DFT results

crystal & symmetry & functional & Voigt–Reuss–Hill shear modulus [GPa] & Hill Young's modulus E$_H$ [GPa] & highest zone-center phonon frequency of the computed cell [cm⁻¹] & energy relative to the composition-weighted average of Mg$_3$CdO$_4$ and Ca$_3$CdO$_4$ in their Cmmm forms [meV per atom] & ν$_{VRH}$ & longitudinal acoustic velocity (polycrystalline average) [km s⁻¹] \\
\hline
Ca2MgCdO4 & Cmmm & PBEsol & 77.99 & 194.5 & 519.0 & 39.17 & 0.247 & 7.012 \\